Calculated properties

Q: What does r2SCAN ΔSCF on r2SCAN+rVV10 geometries give for a surface O atom (bonded to Si, and to Hf of the adsorbate; 0.4 Å below the adsorbate-free surface's top heavy atom) beside the adsorbed product of the step O-Hf(OEt)3* + H2O → O-Hf(OH)(OEt)2* + EtOH (earlier: Hf(OEt)4 monomer binds at O-H and loses OEt as EtOH) on α-cristobalite SiO2(101) with 4.9 single silanols per nm² (coverage 0.61 per nm²) (remark: its lab check passed, but had no case like this; the product may have lower forms)?
A: The O 1s XPS binding energy referred to the vacuum level of the surface before adsorption and calibrated to a single measured peak is 536.96 eV, the ΔEB(O 1s) relative to the substrate line is -1.02 eV, the initial-state contribution to the O 1s core-level shift relative to the substrate peak is -0.46 eV and the O 1s XPS shift due to final-state effects, measured from the substrate's own peak is -0.56 eV.